Calculated properties

crystal & space group & system & functional & result \\
\hline
HfTiSi2 & P21/m & W substituting for Hf, 25% W & DFT-PBEsol & cell length a 5.049 Å; lattice parameter b 3.675 Å; lattice constant c 6.569 Å; mean distance between the dopant and its 7 nearest neighbours 2.625 Å; change in cell volume per atom -2.767 % \\
Zn5Ca & P6/mmm & aluminum substitutional on zinc (6-fold site), 3.33% Al & DFT-PBEsol & cell length a 5.299 Å; lattice constant c 4.156 Å; mean distance between the dopant and its 6 nearest neighbours 2.600 Å; change in cell volume per atom 0.443 % \\